Computed values

Formula & Case & Theory & Remark & Vertical optical emission energy, conduction band to defect, charge +3 before capture [eV] \\
\hline
bixbyite indium sesquioxide & substitutional Se impurity at the O site, total magnetization (μB): 1 for q = +3, 0 for q = +2, metastable minimum for q = +3 & r²SCAN & it has rearranged away from the named sites; one charge is never the lowest (negative U); one charge would lose its carrier to a band; such energies were too low in their lab check & 1.58 \\